Simulation summary

Compound, Space group, Case, Method, Result
SrPd6Si4, P-6m2, "neutral Si-on-Pd antisite defect (11-fold site), 33-atom simulation cell", DFT-PBEsol, density of states within about 0.4 eV of the Fermi level 0.392 states/eV per atom
Y2IrNi, P4/mmm, "neutral Ir-on-Ni antisite, 32-atom cell", hybrid DFT (HSE06), density of states within about 0.4 eV of the Fermi level 0.421 states/eV per atom
Zr3Ti2TaN6, C2/m, -, DFT-PBEsol, density of states within about 0.4 eV of the Fermi level 0.391 states/eV per atom; shear modulus (Hill average) 172.2 GPa; Young's modulus (Hill average) 430.9 GPa; Poisson's ratio (Hill average) 0.251; longitudinal speed of sound in a polycrystal 7.958 km/s; transverse speed of sound in a polycrystal 4.588 km/s
BaSr2Pd, Cmcm, "Na atom occupying a Sr lattice site, substituted fraction x = 1/12", DFT (r2SCAN), density of states within about 0.4 eV of the Fermi level 0.667 states/eV per atom